Simulation summary

Al2BaCu2 in I4/mmm by DFT-r2SCAN -> Im ε_inter at ħω = 3 eV 8.7, Im ε_inter at ħω = 5 eV 4.8
Ga2In3Mg8 in Cmmm by DFT-r2SCAN -> Im ε_inter at ħω = 3 eV 14, Im ε_inter at ħω = 5 eV 2.1
MgZn6Zr5 in Immm by DFT-r2SCAN -> Im ε_inter at ħω = 3 eV 14, Im ε_inter at ħω = 5 eV 6.4
ScSe in P63/mmc by DFT-r2SCAN -> Im ε_inter at ħω = 3 eV 2.4, Im ε_inter at ħω = 5 eV 7.4